Computed values

According to DFT-LDA, tetragonal (P42/nmc) ZrO2 with Sr on 3.12% of the cation sites and compensating vacancies on 1.56% of the O sites (clamped to the polar phase's (001) plane at 0% biaxial strain, in its own lowest orientation, one quasi-random Zr31SrO63 cell) (remark: not checked against measurements) has a direction-averaged optical permittivity of 5.47.

At the DFT (PBEsol) level, tetragonal ZrO<sub>2</sub> in P42/nmc with Si at 6.25% of the cation sites and uncompensated O vacancies at 3.12% of the O sites (zero external stress, random alloy modelled by one Zr<sub>30</sub>Si<sub>2</sub>O<sub>62</sub> SQS) (remark: not checked against measurements) shows a direction-averaged optical permittivity of 5.96.

At the r2SCAN meta-GGA level, monoclinic P21/c HfO<sub>2</sub> co-doped with Sc (6.25%) and Ta (6.25%) on the cation sublattice (zero external stress, random alloy modelled by one Hf<sub>28</sub>Sc<sub>2</sub>Ta<sub>2</sub>O<sub>64</sub> SQS) (remark: not checked against measurements) shows a direction-averaged optical permittivity of 4.61.

According to r2SCAN+rVV10, polar orthorhombic (Pca21) ZrO2 with Te on 3.12% of the cation sites (stress-free, one quasi-random Zr31TeO64 cell) (remark: not checked against measurements) has a direction-averaged optical permittivity of 5.13.